Calculated properties

Formula & Symmetry & System & Functional & Remark & Result \\
\hline
Mo3GeSi2 & P4/mmm & - & hybrid DFT (HSE06) & doubtful: it includes the strain energy of another functional's geometry & formation energy from the elements 0.06 eV/atom \\
Mg3RhCd2 & P4/mmm & - & DFT (r2SCAN) & - & cell volume per atom 18.5 Å3/atom \\
ordered Ga0.25Al0.75N & R3m & - & DFT (r2SCAN) & - & ρ_calc 4.023 g/cc; avg. NN distance rNN 1.895 angstrom; a-axis lattice constant 3.113 angstrom; c 30.50 angstrom; mean bond length between the N site and its 4 nearest neighbours 1.907 angstrom \\
half-Heusler ZrRhBi & - & +1% biaxial strain in the (001) plane & DFT (r2SCAN) & without LO-TO splitting & top zone-centre optical mode 190 cm-1 \\
InGa5TlSb7 & R3m & - & hybrid DFT (HSE06) & - & cell volume per atom 30.9 Å3/atom \\
SrSnTe2 & R-3m & - & DFT-LDA & - & cell volume per atom 33.2 Å3/atom \\
Na2SrSnCl6 & R3 & - & TASK & - & computed minimum vertical band gap 5.228 eV \\
Cd4ZnS4Se & R3m & - & rev-vdW-DF2 & - & cell volume per atom 25.4 Å3/atom \\
Sr2N2H & C2/c & - & DFT (r2SCAN) & - & formation energy from the elements -0.65 eV/atom \\
CaCo2Si2 & I4/mmm & +2.4% biaxial strain in the (001) plane, other dimensions held & DFT (r2SCAN) & - & avg. NN distance rNN 2.444 angstrom; distance from silicon to the closest atom in its first coordination shell 2.279 angstrom; maximum distance from Si to its first-shell neighbors 2.279 angstrom \\
TiWPtAl3 & Amm2 & - & DFT (PBEsol) & - & DOS within ~0.2 eV of EF 0.367 states/eV per atom; Voigt–Reuss–Hill shear modulus 82.25 GPa; Young's modulus (Voigt–Reuss–Hill average) 212.7 GPa; free-carrier plasma energy averaged over all directions 2.886 eV; ρ0λ averaged over transport directions 25.23 10⁻¹⁶ Ω m²; Poisson's ratio (Hill) 0.293 \\
Zr2TiNi & P4mm & - & DFT (r2SCAN) & - & formation energy from the elements -0.16 eV/atom \\
CaMg5As4 & P-3m1 & - & MS1 & - & formation energy from the elements -0.83 eV/atom \\
Sr2Zn2In2Cd3Ga & C2 & - & DFT (PBEsol) & - & cell volume per atom 23.7 Å3/atom \\
AlZr & P4/nmm & on the lattice of MgZr & vdW-DF-cx & - & DOS within ~0.2 eV of EF 0.889 states/eV per atom; mean Fermi velocity ⟨vF⟩ 2.905 10⁵ m/s \\
LaPtGe2Si & I4mm & - & SevenNet-l3i5 (machine-learned potential) & - & Voigt–Reuss–Hill shear modulus 22.98 GPa; Young's modulus (Voigt–Reuss–Hill average) 64.01 GPa; second-order elastic constant C11 128.9 GPa; second-order elastic constant C12 88.49 GPa; second-order elastic constant C13 83.78 GPa; second-order elastic constant C33 124.3 GPa \\
Ni5InTe & P4/mmm & - & OFR2 & - & cell volume per atom 13.8 Å3/atom \\
Cs2K2OAt2 & I4/mmm & on the lattice of Cs2Rb2OAt2 & r2SCAN+D3(BJ) & - & static relative permittivity 8.3 \\
Cd2Zn5O7 & R3m & - & hybrid DFT (HSE06) & - & computed minimum vertical band gap 1.335 eV \\
CaLa2Ir & R3m & at 6 GPa & DFT (PBEsol) & without LO-TO splitting & top zone-centre optical mode 165 cm-1 \\
Hf2CdC & R-3m & - & DFT (r2SCAN) & - & computed band gap 0.00 eV \\
SbGa3N2As2 & P3m1 & - & PET-MAD-S 1.6 (machine-learned potential) & doubtful: this method may have relaxed the cell to another structure than the given one & formation energy from the elements -0.09 eV/atom \\
Ca2PdPtH8 & C2/m & - & SCAN+rVV10 & - & formation energy from the elements -0.53 eV/atom \\
Li2Ga2Se3S & C2 & - & hybrid DFT (HSE06) & doubtful: it includes the strain energy of another functional's geometry & excess enthalpy over a mechanical mixture of I-42d LiGaS2 and I-42d LiGaSe2 3.223 meV/atom \\